{"formula": "Zr3HfCN3", "sg": "Amm2", "case": "ε_[001] = -3.6%, uniaxial", "xc": "PET-OMat-S (machine-learned potential)", "volume [Å³/atom]": 12.0}
{"formula": "NiCu5O4", "sg": "Pmn21", "xc": "r2SCAN", "largest spin moment on one atom [μB]": 1.550}
{"formula": "Pd2Cu3", "sg": "P4/mmm", "case": "+2.25% shear strain between [110] and [001]", "xc": "LDA", "calculated band gap [eV]": 0.00}
{"formula": "Cd2Ni4Eu", "sg": "I4/mcm", "xc": "PBE+U", "calculated gap between filled and empty bands at the mesh's k-points, which can be wider than the band gap (0 if under 0.1 eV) [eV]": 0.00}
{"formula": "AgHgPtGd", "sg": "F-43m", "xc": "PET-OMat-S (machine-learned potential)", "volume [Å³/atom]": 21.4}
{"formula": "PbPSe3", "sg": "P21/c", "xc": "HSE06@PBE", "calculated band gap [eV]": 2.38, "observed": "band gap 1.88 eV"}
{"formula": "Pb2CGe", "sg": "P3m1", "xc": "LDA", "density of states within about 0.2 eV of the Fermi level [states/eV per atom]": 0.321}
{"formula": "Mn4O3S3", "sg": "R32", "case": "+1.5% equibiaxial strain in (0001)", "xc": "PBE", "largest spin moment on one atom [μB]": 3.955, "energy relative to the unstrained cell [meV/atom]": 2.589, "mean in-plane stress, positive in tension [GPa]": 2.180}
{"formula": "Mg2PCl", "sg": "P3m1", "xc": "LDA", "remark": "doubtful", "hole mass (harmonic mean over directions) [m_e]": 0.388}
{"formula": "CuMn3Sr2O6", "sg": "Fmmm", "xc": "r2SCAN", "net magnetic moment [μB/atom]": 0.83}
{"formula": "SnGeO4", "sg": "Cmmm", "xc": "PBE", "calculated smallest direct gap [eV]": 0.628}
{"formula": "Ga5PAs2Sb2", "sg": "R3m", "xc": "PBEsol", "formation energy [eV/atom]": -0.20}